[r2SCAN+rVV10] ZnCd2MgSe4 (I-4, #82): calculated band gap = 1.7 eV
[r²SCAN] TmSeO3F (P21/c, #14) (remark: 4f levels left out): calculated band gap = 4.9 eV
[r²SCAN] CaPdB2O6 (R-3, #148): calculated band gap = 2.1 eV
[r²SCAN] Yb4Mg4Fe3H22 (P-43m): calculated band gap = 0.0 eV